Calculated properties

We ran GGA-PBEsol on cubic perovskite cesium cadmium bromide [Pm-3m] and found that its shear modulus (Hill average) is 13.45 GPa, its Young's modulus (Hill average) is 35.03 GPa, its elastic constant C11 is 54.34 GPa, its elastic constant C12 is 17.20 GPa and its elastic constant C44 is 10.81 GPa. Measurements on CsCdBr3 (P63/mmc) find a shear modulus of 4.5 GPa (G44 = G55, approximate).
When Cd3HgTe4 [P-43m] is calculated with GGA-PBEsol, the shear modulus (Hill average) is 13.86 GPa, the Young's modulus (Hill average) is 37.42 GPa, the highest zone-centre vibration of the computed cell is 147.6 cm⁻¹, the energy of mixing from CdTe and HgTe in the F-43m structure is 3.370 meV/atom, the Poisson's ratio (Hill average) is 0.350 and the longitudinal speed of sound in a polycrystal is 3.076 km/s.
When galena (PbS) [Fm-3m] (at 3 GPa) is calculated with PET-OMAD-S (machine-learned potential), the shear modulus (Hill average) is 27.17 GPa, the Young's modulus (Hill average) is 71.66 GPa, the elastic constant C11 is 171.0 GPa, the elastic constant C12 is 13.28 GPa, the elastic constant C44 is 10.71 GPa and the Poisson's ratio (Hill average) is 0.319. When PbS (Fm-3m) at ambient pressure is measured, the shear modulus is 34.3 GPa (treated as isotropic solid) and the Young's modulus is 70.2 GPa (300 K, from measured sound speeds, ultrasonic pulse-echo). When PbS (cubic, Fm-3m) at ambient pressure is measured, the C12 is 29.8 GPa and the C44 is 24.8 GPa. When PbS (galena, Fm-3m) at ambient pressure is measured, the C11 is 127 GPa (single crystal, 298 K) and the Poisson's ratio is 0.28 (isotropic mean value for mineral).
When the lithium zinc germanide LiZnGe [P63mc] is calculated with MACE-MPA-0 (machine-learned potential), the shear modulus (Hill average) is 16.73 GPa, the Young's modulus (Hill average) is 44.89 GPa, the elastic constant C11 is 102.6 GPa, the elastic constant C12 is 49.82 GPa, the elastic constant C13 is 38.69 GPa and the elastic constant C33 is 38.98 GPa.
We ran EAM (force field) on TaMo2Pt intermetallic [P42/mmc] and found that its shear modulus (Hill average) is 93.29 GPa, its Young's modulus (Hill average) is 248.2 GPa, its elastic constant C11 is 395.9 GPa, its elastic constant C12 is 153.1 GPa, its elastic constant C13 is 161.9 GPa and its elastic constant C33 is 453.4 GPa.
When NiAs-type nickel(II) telluride is calculated with SevenNet-0 (machine-learned potential), the shear modulus (Hill average) is 11.72 GPa, the Young's modulus (Hill average) is 33.95 GPa, the elastic constant C11 is 136.4 GPa, the elastic constant C12 is 115.4 GPa, the elastic constant C13 is 83.49 GPa and the elastic constant C33 is 163.9 GPa.
We ran r²SCAN on the tantalum tungsten nitride TaW2N3 [P-62m] and found that its shear modulus (Hill average) is 196.5 GPa, its Young's modulus (Hill average) is 504.0 GPa, its elastic constant C11 is 677.4 GPa, its elastic constant C12 is 207.0 GPa, its elastic constant C13 is 234.1 GPa and its elastic constant C33 is 781.0 GPa.
We ran PET-OMAD-S (machine-learned potential) on LaIn3 intermetallic [Pm-3m] and found that its shear modulus (Hill average) is 27.34 GPa, its Young's modulus (Hill average) is 70.90 GPa, its elastic constant C11 is 89.30 GPa, its elastic constant C12 is 42.50 GPa, its elastic constant C44 is 30.34 GPa and its Poisson's ratio (Hill average) is 0.297.
When ScS (scandium monosulfide) [P63/mmc] is calculated with PET-OMAD-S (machine-learned potential), the shear modulus (Hill average) is 54.98 GPa, the Young's modulus (Hill average) is 138.8 GPa, the elastic constant C11 is 142.7 GPa, the elastic constant C12 is 49.40 GPa, the elastic constant C13 is 85.46 GPa and the elastic constant C33 is 169.2 GPa.
We ran GGA-PBEsol on Cd2TeS [P-4m2] and found that its shear modulus (Hill average) is 14.90 GPa, its Young's modulus (Hill average) is 40.65 GPa, its highest zone-centre vibration of the computed cell is 252.5 cm⁻¹, its energy of mixing from CdTe and CdS in the F-43m structure is 37.28 meV/atom, its Poisson's ratio (Hill average) is 0.365 and its longitudinal speed of sound in a polycrystal is 3.578 km/s.
We ran PET-OMAD-S (machine-learned potential) on Na3Li [Fm-3m] and found that its shear modulus (Hill average) is 2.26 GPa, its Young's modulus (Hill average) is 6.25 GPa, its highest zone-centre vibration of the computed cell is 184.8 cm⁻¹, its energy of mixing from Li and Na in the Im-3m structure is 29.98 meV/atom and its Poisson's ratio (Hill average) is 0.385.
When GaAl2As3 [P3m1] is calculated with GGA-PBEsol, the shear modulus (Hill average) is 40.62 GPa, the Young's modulus (Hill average) is 102.4 GPa, the Poisson's ratio (Hill average) is 0.261, the Vickers hardness (empirical estimate) is 6.133 GPa and the longitudinal speed of sound in a polycrystal is 5.454 km/s.